AlGa₄InSb₆ (space group #8) by TPSS (remark: doubtful: it includes the strain energy of another functional's geometry) → heat of formation -0.11 eV atom⁻¹